Compound & Case & Method & Remark & Result \\
\hline
gaseous PEt & name: ethylphosphorus & PBE0-D3(BJ)//ωB97X-D3(BJ) & not checked against measurements & ionization energy without geometry relaxation 8.93 eV; IP_ad 8.05 eV; E(neutral) − E(anion) with both at the neutral equilibrium geometry 0.61 eV; electron affinity E(optimized neutral) − E(optimized anion) 0.69 eV; vertical detachment energy (VDE) of the anion 0.68 eV \\
wurtzite polymorph of ZnS & stress-free, single domain & PBEsol & not checked against measurements & second-order elastic constant C11 126 GPa; second-order elastic constant C12 59 GPa; second-order elastic constant C13 46 GPa; second-order elastic constant C33 150 GPa; second-order elastic constant C44 29 GPa \\